## ScNi3B2 (space group Imma)
DFT (r2SCAN) results
unscreened plasma energy of free electrons: 3.51 eV
least unscreened plasma energy over polarisations: 2.87 eV
lowest plasmon: 18.33 eV
plasmonic quality −ε1/ε2 at 633 nm: 0.21
sunlight absorbed by an opaque piece: 46 %
daylight through a 10 nm film: 32 %

## Y2IrCu2 (space group No. 12)
DFT (r2SCAN) results
colour CIELAB (L*): 78
colour CIELAB (a*): 3
colour CIELAB (b*): 0.00
colour CIELAB (C*): 3

## Y4GaSe3 (space group Pm-3m)
DFT (r2SCAN) results
absorption of a small sphere in water (400 to 700 nm): 26 μm²/μm³
absorption of a small sphere in water (700 to 1350 nm): 10 μm²/μm³

## NaAlBr4 (space group Pnma)
r²SCAN+rVV10 results
distance to the next valence band: 0.00 eV

## Rb2ZrBr4F2 (space group C2/m)
r²SCAN+rVV10 results
energy of formation: -2.46 eV per atom

## Ca3UPu2N6 (space group No. 12)
DFT (r2SCAN) results
states at Fermi level with spin-orbit coupling: 0.34 per eV per atom

## SrCa2As2 (space group No. 164)
GW (G₀W₀@r²SCAN) results
calculated band gap: 2.67 eV

## AgTa(PO4)2 (space group No. 12)
GW (G₀W₀@r²SCAN) results
calculated band gap: 5.23 eV

## BaSr4InAl5 (space group No. 187)
DFT (r2SCAN) results
nearest neighbours (Al–Al): 2.72 Å
nearest neighbours (Ba–In): 3.40 Å
nearest neighbours (Sr–Al): 3.41 Å

## Sr2ZnBiN (space group P21/m)
r²SCAN+rVV10 shifted to the HSE06 gap results
refractive index at 589 nm (at 7° from c): 3.38
refractive index at 589 nm (along b): 4.03
refractive index at 589 nm (nearly perpendicular to the bc plane): 3.98

## NaAmNb4O12 (space group I4/mmm)
DFT (r2SCAN) results
electron mass (in the ab plane): 8.4 m_e

## C5H4OS3 (space group No. 14)
r²SCAN + spin-orbit coupling results
r2SCAN gap with the coupling: 2.77 eV

## YSc2Zn3 (space group No. 123)
DFT (r2SCAN) results
electrons per atom (filled shells, Y 4d): 2.6
band centre from the Fermi level (filled shells, Y 4d): -1.79 eV
electrons per atom (filled shells, Sc 3d): 2.1
band centre from the Fermi level (filled shells, Sc 3d): -1.54 eV
electrons per atom (filled shells, Zn 3d): 9.9
band centre from the Fermi level (filled shells, Zn 3d): -7.22 eV

## ScTa2S6 (space group No. 12)
r²SCAN+rVV10 results
electrons per atom (filled shells, Sc 3d): 1.7
electrons per atom (filled shells, Ta 5d): 3.6
electrons per atom (filled shells, S 3p): 4.5
band centre from the Fermi level (filled shells, S 3p): -3.74 eV

## K2HfCl8 (space group No. 12)
r²SCAN+rVV10 results
volume: 31.5 Å³ per atom

## LaMnInTe3 (space group No. 62)
r²SCAN+rVV10 results
volume: 32.0 Å³ per atom

## CeAuIn (space group No. 189)
DFT (r2SCAN) results
energy of formation: -0.80 eV per atom

## SrYAuSi3 (space group No. 69)
DFT (r2SCAN) results
unscreened plasma energy of free electrons: 3.22 eV
least unscreened plasma energy over polarisations: 2.93 eV
lowest plasmon: 14.19 eV
sunlight absorbed by an opaque piece: 55 %
daylight through a 10 nm film: 22 %
width of hyperbolic range: 0.00 eV

## Rb2Pu2HfSe6 (space group C2/m)
r²SCAN+rVV10 results
nearest neighbours (Hf–Se): 2.70 Å
nearest neighbours (Pu–Se): 2.91 Å
nearest neighbours (Rb–Se): 3.40 Å

## LiMn3(HSeO3)6(SeO3)2 (space group No. 148)
r²SCAN+U results
field gradient Vzz (Li): -0.022 ×10²¹ V/m²
field gradient's asymmetry (Li): 0.00
quadrupole coupling size (Li): 0.021 MHz
highest NQR line (Li): 0.010 MHz
field gradient Vzz (Mn): -1.17 ×10²¹ V/m²
field gradient's asymmetry (Mn): 0.80

## GdCoH6 (space group No. 166)
DFT (r2SCAN) results
distance to the next valence band of its spin: 0.00 eV

## Rb3I2Br (space group No. 71)
r²SCAN+rVV10 results
electron mass (along c): 0.36 m_e
electron mass (along b): 0.36 m_e
electron mass (along a): 0.37 m_e

## KMo3Te3 (space group No. 176)
r²SCAN+rVV10 results
absorption of a small sphere in water (400 to 700 nm): 6.7 μm²/μm³
absorption of a small sphere in water (700 to 1350 nm): 1.6 μm²/μm³

## V4GaC3 (space group No. 194)
DFT (r2SCAN) results
permittivity at 633 nm (ε1): 0.77
permittivity at 633 nm (ε2): 27